Calculated properties

We ran r²SCAN+U on a (11-1)-oriented monoclinic WSi2O6 surface in C2/c, No. 15 (O termination above Si, from the bulk band edges) and found that its CBM depth below vacuum is 5.05 eV.